Simulation summary

Compound  Symmetry  Theory  Result
Mg2CrTiN4  P2/m  r2SCAN  unscreened Drude plasma frequency ħω_p 1.65 eV; minimum unscreened ħω_p over polarizations 0.73 eV; energy of the lowest plasmon mode 9.72 eV; total solar absorptance of an opaque surface 69 %; luminous transmittance T$_{lum}$ for a 10 nm thin film 58 %; hyperbolic window width 0.23 eV
cubic InPtRhZr  F-43m, No. 216  r2SCAN  unscreened Drude plasma frequency ħω_p 4.75 eV; energy of the lowest plasmon mode 12.93 eV; total solar absorptance of an opaque surface 46 %; luminous transmittance T$_{lum}$ for a 10 nm thin film 33 %; average interband dielectric loss factor ε″ over the 800–2500 nm band 30
hexagonal Ni$_{6}$ScGe$_{6}$  P6/mmm, No. 191  r2SCAN  unscreened Drude plasma frequency ħω_p 2.88 eV; minimum unscreened ħω_p over polarizations 2.21 eV; energy of the lowest plasmon mode 18.20 eV; total solar absorptance of an opaque surface 46 %; luminous transmittance T$_{lum}$ for a 10 nm thin film 24 %; hyperbolic window width 0.00 eV
AcNiZn  P-6m2  r2SCAN  unscreened Drude plasma frequency ħω_p 4.81 eV; minimum unscreened ħω_p over polarizations 4.05 eV; energy of the lowest plasmon mode 11.71 eV; −Re(ε)/Im(ε) at a wavelength of 633 nm 0.55; total solar absorptance of an opaque surface 32 %; luminous transmittance T$_{lum}$ for a 10 nm thin film 23 %
cubic discandium carbide (Sc$_{2}$C)  Fd-3m, No. 227  r2SCAN  unscreened Drude plasma frequency ħω_p 1.34 eV; energy of the lowest plasmon mode 12.73 eV; total solar absorptance of an opaque surface 59 %; luminous transmittance T$_{lum}$ for a 10 nm thin film 39 %; average interband dielectric loss factor ε″ over the 800–2500 nm band 15
Zr2P3S  P4mm  r2SCAN  unscreened Drude plasma frequency ħω_p 4.91 eV; minimum unscreened ħω_p over polarizations 1.08 eV; energy of the lowest plasmon mode 19.90 eV; total solar absorptance of an opaque surface 47 %; luminous transmittance T$_{lum}$ for a 10 nm thin film 20 %; hyperbolic window width 0.60 eV
hexagonal InZr$_{4}$AsN$_{2}$  P-6m2, No. 187  r2SCAN  unscreened Drude plasma frequency ħω_p 3.09 eV; minimum unscreened ħω_p over polarizations 2.72 eV; energy of the lowest plasmon mode 15.19 eV; total solar absorptance of an opaque surface 44 %; luminous transmittance T$_{lum}$ for a 10 nm thin film 24 %; hyperbolic window width 0.00 eV
tetragonal Au$_{3}$BaAs  I4mm, No. 107  r2SCAN  unscreened Drude plasma frequency ħω_p 3.62 eV; minimum unscreened ħω_p over polarizations 3.06 eV; energy of the lowest plasmon mode 12.02 eV; total solar absorptance of an opaque surface 48 %; luminous transmittance T$_{lum}$ for a 10 nm thin film 25 %; hyperbolic window width 0.09 eV
Mn2Rh  Cmcm  r2SCAN  unscreened Drude plasma frequency ħω_p 3.61 eV; minimum unscreened ħω_p over polarizations 2.22 eV; energy of the lowest plasmon mode 10.57 eV; total solar absorptance of an opaque surface 41 %; luminous transmittance T$_{lum}$ for a 10 nm thin film 15 %; hyperbolic window width 0.00 eV
orthorhombic Ga$_{7}$Ni$_{5}$Y  Imm2, No. 44  r2SCAN  unscreened Drude plasma frequency ħω_p 2.79 eV; minimum unscreened ħω_p over polarizations 2.16 eV; energy of the lowest plasmon mode 15.51 eV; total solar absorptance of an opaque surface 42 %; luminous transmittance T$_{lum}$ for a 10 nm thin film 28 %; hyperbolic window width 0.00 eV
CuGa4  Cmmm  r2SCAN  unscreened Drude plasma frequency ħω_p 8.26 eV; minimum unscreened ħω_p over polarizations 7.90 eV; energy of the lowest plasmon mode 14.28 eV; −Re(ε)/Im(ε) at a wavelength of 633 nm 0.79; total solar absorptance of an opaque surface 19 %; luminous transmittance T$_{lum}$ for a 10 nm thin film 11 %
hexagonal RhNiLa  P-6m2, No. 187  r2SCAN  unscreened Drude plasma frequency ħω_p 2.11 eV; minimum unscreened ħω_p over polarizations 2.02 eV; energy of the lowest plasmon mode 9.94 eV; total solar absorptance of an opaque surface 41 %; luminous transmittance T$_{lum}$ for a 10 nm thin film 16 %; hyperbolic window width 0.00 eV
tetragonal Au$_{3}$CuSc$_{2}$  P4mm, No. 99  r2SCAN  unscreened Drude plasma frequency ħω_p 4.32 eV; minimum unscreened ħω_p over polarizations 3.47 eV; energy of the lowest plasmon mode 11.66 eV; total solar absorptance of an opaque surface 51 %; luminous transmittance T$_{lum}$ for a 10 nm thin film 23 %; hyperbolic window width 0.00 eV
rhombohedral La$_{8}$As$_{3}$PTe$_{4}$  R-3m, No. 166  r2SCAN+rVV10  unscreened Drude plasma frequency ħω_p 3.44 eV; minimum unscreened ħω_p over polarizations 2.92 eV; energy of the lowest plasmon mode 1.40 eV; energy width of the transparent range above the plasmon 0.42 eV; total solar absorptance of an opaque surface 64 %; luminous transmittance T$_{lum}$ for a 10 nm thin film 62 %
InMo6S8  R-3  r2SCAN  unscreened Drude plasma frequency ħω_p 1.66 eV; minimum unscreened ħω_p over polarizations 1.46 eV; energy of the lowest plasmon mode 21.98 eV; total solar absorptance of an opaque surface 57 %; luminous transmittance T$_{lum}$ for a 10 nm thin film 32 %; hyperbolic window width 0.00 eV
orthorhombic Rh$_{5}$Y$_{2}$B$_{4}$  Fmmm, No. 69  r2SCAN  unscreened Drude plasma frequency ħω_p 3.02 eV; minimum unscreened ħω_p over polarizations 2.48 eV; energy of the lowest plasmon mode 13.53 eV; −Re(ε)/Im(ε) at a wavelength of 633 nm 0.05; total solar absorptance of an opaque surface 46 %; luminous transmittance T$_{lum}$ for a 10 nm thin film 25 %
monoclinic Cu$_{5}$Pt  C2/m, No. 12  r2SCAN  unscreened Drude plasma frequency ħω_p 6.65 eV; minimum unscreened ħω_p over polarizations 6.29 eV; −Re(ε)/Im(ε) at a wavelength of 633 nm 0.68; total solar absorptance of an opaque surface 30 %; luminous transmittance T$_{lum}$ for a 10 nm thin film 28 %; hyperbolic window width 0.00 eV
tetragonal Al$_{2}$Pt$_{2}$Pd  P4/mbm, No. 127  r2SCAN  unscreened Drude plasma frequency ħω_p 5.07 eV; minimum unscreened ħω_p over polarizations 4.53 eV; energy of the lowest plasmon mode 16.11 eV; −Re(ε)/Im(ε) at a wavelength of 633 nm 0.14; total solar absorptance of an opaque surface 38 %; luminous transmittance T$_{lum}$ for a 10 nm thin film 29 %
rhombohedral La$_{8}$NSe$_{4}$S$_{3}$  R-3m, No. 166  r2SCAN+rVV10  unscreened Drude plasma frequency ħω_p 2.47 eV; minimum unscreened ħω_p over polarizations 2.29 eV; energy of the lowest plasmon mode 2.16 eV; energy width of the transparent range above the plasmon 0.00 eV; −Re(ε)/Im(ε) at a wavelength of 633 nm 0.81; total solar absorptance of an opaque surface 48 %
Sr2Ca6P  Fm-3m  r2SCAN  unscreened Drude plasma frequency ħω_p 1.89 eV; energy of the lowest plasmon mode 9.26 eV; −Re(ε)/Im(ε) at a wavelength of 633 nm 0.58; total solar absorptance of an opaque surface 46 %; luminous transmittance T$_{lum}$ for a 10 nm thin film 60 %; average interband dielectric loss factor ε″ over the 800–2500 nm band 28
orthorhombic Ga$_{4}$Rh$_{2}$ScY  Amm2, No. 38  r2SCAN  unscreened Drude plasma frequency ħω_p 4.72 eV; minimum unscreened ħω_p over polarizations 4.33 eV; energy of the lowest plasmon mode 14.60 eV; −Re(ε)/Im(ε) at a wavelength of 633 nm 0.21; total solar absorptance of an opaque surface 42 %; luminous transmittance T$_{lum}$ for a 10 nm thin film 32 %
monoclinic IrIBr$_{6}$  C2/m, No. 12  r2SCAN+rVV10  unscreened Drude plasma frequency ħω_p 1.75 eV; minimum unscreened ħω_p over polarizations 1.05 eV; energy of the lowest plasmon mode 1.32 eV; energy width of the transparent range above the plasmon 0.00 eV; total solar absorptance of an opaque surface 76 %; luminous transmittance T$_{lum}$ for a 10 nm thin film 71 %
Ti2GeSi  P21/m  r2SCAN  unscreened Drude plasma frequency ħω_p 2.31 eV; minimum unscreened ħω_p over polarizations 2.17 eV; energy of the lowest plasmon mode 18.59 eV; total solar absorptance of an opaque surface 46 %; luminous transmittance T$_{lum}$ for a 10 nm thin film 27 %; hyperbolic window width 0.00 eV
tetragonal Sn$_{2}$ZnLi$_{2}$  I4$_{1}$/amd, No. 141  r2SCAN  unscreened Drude plasma frequency ħω_p 1.96 eV; minimum unscreened ħω_p over polarizations 1.89 eV; energy of the lowest plasmon mode 12.92 eV; total solar absorptance of an opaque surface 48 %; luminous transmittance T$_{lum}$ for a 10 nm thin film 18 %; hyperbolic window width 0.00 eV
tetragonal Ga$_{5}$IrY  P4/mmm, No. 123  r2SCAN  unscreened Drude plasma frequency ħω_p 5.07 eV; minimum unscreened ħω_p over polarizations 4.41 eV; energy of the lowest plasmon mode 14.65 eV; total solar absorptance of an opaque surface 40 %; luminous transmittance T$_{lum}$ for a 10 nm thin film 22 %; hyperbolic window width 0.00 eV
orthorhombic WTi$_{2}$Ge$_{6}$  C222, No. 21  r2SCAN  unscreened Drude plasma frequency ħω_p 3.56 eV; minimum unscreened ħω_p over polarizations 3.33 eV; energy of the lowest plasmon mode 19.15 eV; total solar absorptance of an opaque surface 45 %; luminous transmittance T$_{lum}$ for a 10 nm thin film 15 %; hyperbolic window width 0.00 eV
tetragonal Ga$_{2}$Cu$_{2}$La  P4/nmm, No. 129  r2SCAN  unscreened Drude plasma frequency ħω_p 4.97 eV; minimum unscreened ħω_p over polarizations 4.30 eV; energy of the lowest plasmon mode 13.30 eV; −Re(ε)/Im(ε) at a wavelength of 633 nm 0.47; total solar absorptance of an opaque surface 36 %; luminous transmittance T$_{lum}$ for a 10 nm thin film 33 %
orthorhombic Ni$_{3}$Mg$_{2}$Si$_{5}$  Cmc2$_{1}$, No. 36  r2SCAN  unscreened Drude plasma frequency ħω_p 3.93 eV; minimum unscreened ħω_p over polarizations 2.32 eV; energy of the lowest plasmon mode 18.93 eV; total solar absorptance of an opaque surface 41 %; luminous transmittance T$_{lum}$ for a 10 nm thin film 21 %; hyperbolic window width 0.00 eV
tetragonal Cu$_{3}$NiSr$_{2}$Ge$_{4}$  P-4m2, No. 115  r2SCAN  unscreened Drude plasma frequency ħω_p 5.25 eV; minimum unscreened ħω_p over polarizations 2.78 eV; energy of the lowest plasmon mode 13.69 eV; −Re(ε)/Im(ε) at a wavelength of 633 nm 0.92; total solar absorptance of an opaque surface 35 %; luminous transmittance T$_{lum}$ for a 10 nm thin film 46 %
ScTiCo  P-62m  r2SCAN  unscreened Drude plasma frequency ħω_p 2.87 eV; minimum unscreened ħω_p over polarizations 2.26 eV; energy of the lowest plasmon mode 13.60 eV; total solar absorptance of an opaque surface 46 %; luminous transmittance T$_{lum}$ for a 10 nm thin film 20 %; hyperbolic window width 0.00 eV
tetragonal Zr$_{2}$ScGe$_{2}$  P4/mbm, No. 127  r2SCAN  unscreened Drude plasma frequency ħω_p 2.41 eV; minimum unscreened ħω_p over polarizations 2.23 eV; energy of the lowest plasmon mode 16.96 eV; total solar absorptance of an opaque surface 49 %; luminous transmittance T$_{lum}$ for a 10 nm thin film 25 %; hyperbolic window width 0.00 eV
hexagonal CuMg$_{4}$La  P-62m, No. 189  r2SCAN  unscreened Drude plasma frequency ħω_p 3.26 eV; minimum unscreened ħω_p over polarizations 2.32 eV; energy of the lowest plasmon mode 11.25 eV; −Re(ε)/Im(ε) at a wavelength of 633 nm 0.70; total solar absorptance of an opaque surface 33 %; luminous transmittance T$_{lum}$ for a 10 nm thin film 28 %